Simulation summary

r²SCAN run on orthorhombic Hf3Zr2Rh3 (space group Immm) finished: reflectance (450 nm) = 46 %, reflectance (550 nm) = 57 %, reflectance (633 nm) = 63 %, reflectance (650 nm) = 63 %
r²SCAN run on cubic TiNbMoAl (space group F-43m) finished: reflectance (450 nm) = 55 %, reflectance (550 nm) = 54 %, reflectance (633 nm) = 53 %, reflectance (650 nm) = 54 %
r²SCAN run on tetragonal CuSn4 (space group P4/mmm) finished: reflectance (450 nm) = 85 %, reflectance (550 nm) = 87 %, reflectance (633 nm) = 87 %, reflectance (650 nm) = 87 %
r²SCAN run on tetragonal MgAu5Bi (space group P4/mmm) finished: reflectance (450 nm) = 66 %, reflectance (550 nm) = 74 %, reflectance (633 nm) = 78 %, reflectance (650 nm) = 78 %
r²SCAN run on TiMnFeSb (space group F-43m) finished: reflectance (450 nm) = 53 %, reflectance (550 nm) = 56 %, reflectance (633 nm) = 59 %, reflectance (650 nm) = 59 %
r²SCAN run on monoclinic BiSc4TeSe2 (space group P2/m) finished: reflectance (450 nm) = 36 %, reflectance (550 nm) = 33 %, reflectance (633 nm) = 35 %, reflectance (650 nm) = 36 %
r²SCAN run on YSc2MgPt2 (space group P-3m1) finished: reflectance (450 nm) = 36 %, reflectance (550 nm) = 48 %, reflectance (633 nm) = 54 %, reflectance (650 nm) = 56 %
r²SCAN run on tetragonal Ca2IrCu3Ge4 (space group P-4m2) finished: reflectance (450 nm) = 39 %, reflectance (550 nm) = 58 %, reflectance (633 nm) = 70 %, reflectance (650 nm) = 71 %
r²SCAN run on tetragonal La2NiZn3Ga4 (space group P-4m2) finished: reflectance (450 nm) = 52 %, reflectance (550 nm) = 57 %, reflectance (633 nm) = 57 %, reflectance (650 nm) = 58 %
r²SCAN run on Mg4In15Sn (space group P4/mmm) finished: reflectance (450 nm) = 90 %, reflectance (550 nm) = 90 %, reflectance (633 nm) = 91 %, reflectance (650 nm) = 91 %
r²SCAN run on Pt3AuO6 (space group Cmmm) finished: reflectance (450 nm) = 36 %, reflectance (550 nm) = 33 %, reflectance (633 nm) = 42 %, reflectance (650 nm) = 41 %
r²SCAN run on orthorhombic LaSc4S6 (space group Cmcm) finished: reflectance (450 nm) = 15 %, reflectance (550 nm) = 8 %, reflectance (633 nm) = 20 %, reflectance (650 nm) = 25 %
r²SCAN run on monoclinic CaLaN4 (space group C2) finished: reflectance (450 nm) = 34 %, reflectance (550 nm) = 61 %, reflectance (633 nm) = 64 %, reflectance (650 nm) = 64 %
r²SCAN run on CaAu4Zn6 (space group P-6m2) finished: reflectance (450 nm) = 79 %, reflectance (550 nm) = 81 %, reflectance (633 nm) = 80 %, reflectance (650 nm) = 81 %
r²SCAN run on monoclinic WMoNi2 (space group Pm) finished: reflectance (450 nm) = 58 %, reflectance (550 nm) = 59 %, reflectance (633 nm) = 58 %, reflectance (650 nm) = 58 %
r²SCAN run on orthorhombic La2IrCu (space group Amm2) finished: reflectance (450 nm) = 50 %, reflectance (550 nm) = 52 %, reflectance (633 nm) = 56 %, reflectance (650 nm) = 56 %